{"compound": "a free-standing (100) film of 6 cation layers cut from polar orthorhombic (Pca21) HfO2", "system": "polar axis c, 1×2 cell, bare, doped with 1 Al for Hf and 1 interstitial H per 51 Å² cell, dopants in the second cation layer", "method": "PBEsol on r²SCAN+rVV10 geometries", "remark": "the same calculation in r2SCAN+rVV10 missed its lab check; includes a lasting rearrangement of the host; the doped film is only metastable with the dopants in the middle", "segregation energy E_seg relative to the slab centre (negative = favourable) [eV per Al]": -0.916}